compound & symmetry & method & result \\
\hline
RhPd2Sb6 & P-31m & r2SCAN & average Bader charge of Rh -0.53 e; average Bader charge of Pd -0.58 e; average Bader charge of Sb 0.28 e \\
CaMgB2O5 & P2_1/c & r2SCAN & average Bader charge of Ca 1.64 e; average Bader charge of Mg 1.77 e; average Bader charge of B 2.42 e; average Bader charge of O -1.65 e \\
AgZnF6 & P-31c & r2SCAN & average Bader charge of Ag 1.79 e; average Bader charge of Zn 1.63 e; average Bader charge of F -0.57 e \\
LaYCo17 & R3m & r2SCAN & average Bader charge of La 1.40 e; average Bader charge of Y 1.71 e; average Bader charge of Co -0.18 e \\
La2Au12Si7 & P-3 & r2SCAN & average Bader charge of La 1.68 e; average Bader charge of Au -0.68 e; average Bader charge of Si 0.69 e \\
Ta2Co3Ge & P6_3/mmc & r2SCAN & average Bader charge of Ta 1.05 e; average Bader charge of Co -0.55 e; average Bader charge of Ge -0.46 e \\
Ca2Mg2Al15 & R-3m & r2SCAN & average Bader charge of Ca 1.35 e; average Bader charge of Mg 1.51 e; average Bader charge of Al -0.38 e \\
ZrWMo & Imma & r2SCAN & average Bader charge of Zr 1.49 e; average Bader charge of W -0.89 e; average Bader charge of Mo -0.60 e \\
In2SbAs & I-42d & r2SCAN+rVV10 & average Bader charge of In 0.68 e; average Bader charge of Sb -0.55 e; average Bader charge of As -0.82 e \\
Ti5Ir4Pd & P4/mmm & r2SCAN & average Bader charge of Ti 1.49 e; average Bader charge of Ir -1.56 e; average Bader charge of Pd -1.19 e \\
La3Mg4 & I4/mmm & r2SCAN & average Bader charge of La 0.30 e; average Bader charge of Mg -0.22 e \\
ScZrAl4 & F-43m & r2SCAN & average Bader charge of Sc 1.38 e; average Bader charge of Zr 0.92 e; average Bader charge of Al -0.57 e \\
FeNi4Zn & C2/m & r2SCAN & average Bader charge of Fe 0.42 e; average Bader charge of Ni -0.17 e; average Bader charge of Zn 0.25 e \\
Mn5Ga & Cmmm & r2SCAN & average Bader charge of Mn 0.13 e; average Bader charge of Ga -0.65 e \\
Zr3Mn2Fe & P4/mmm & r2SCAN & average Bader charge of Zr 1.02 e; average Bader charge of Mn -0.88 e; average Bader charge of Fe -1.30 e \\
MoCrMn & Imma & r2SCAN & average Bader charge of Mo 0.16 e; average Bader charge of Cr 0.07 e; average Bader charge of Mn -0.23 e \\